1. CuPt-ordered InGaP2: DFT (r2SCAN) VRH shear modulus G 42.99 GPa, Young's modulus E in the Hill approximation 108.4 GPa, C11 137.8 GPa, C12 45.58 GPa, C13 39.06 GPa
2. Ga3Al2As3Sb2 (space group I-4m2), at 1.5 GPa: DFT (PBE) frequency of the lowest Γ-point optical mode (negative values denote imaginary frequencies) 48.58 cm-1
3. ZrN (space group P63/mmc), -0.8% biaxial strain in the (0001) plane: PET-OMAD-S (machine-learned potential) frequency of the lowest Γ-point optical mode (negative values denote imaginary frequencies) 178.4 cm-1
4. Hf2ZrSiO8 (space group #115), on the lattice of Hf2ZrTiO8: DFT (PBE) mean nearest-neighbour distance 2.009 angstrom, Si-site bond length averaged over the 4 nearest neighbours 1.951 angstrom
5. Sn2Si5Ge (space group #156), +0.5% uniaxial strain along [11-20]: MACE-MPA-0 (machine-learned potential) strain energy per atom 0.161 meV per atom, uniaxial stress σ (positive in tension) 0.429 GPa
6. Zr2Pt3S2Se8 (space group #164): PBE+D3(BJ) lattice parameter along the a axis 3.718 angstrom, lattice parameter c 26.90 angstrom, density 7.548 g/cc, mean nearest-neighbour distance 2.551 angstrom, shortest Pt–neighbor distance in the first coordination shell 2.508 angstrom, longest Pt bond length in the first coordination shell 2.517 angstrom
7. W2O3S3 (space group #65): CHGNet 0.3.0 (machine-learned potential) (remark: without LO-TO splitting) top zone-centre optical mode 566 cm-1
8. hexagonal delafossite ScCuO2, +1.6% biaxial strain in the (0001) plane: PET-OMat-S (machine-learned potential) strain energy per atom 4.608 meV per atom, ⟨σ∥⟩ (tension positive) 3.444 GPa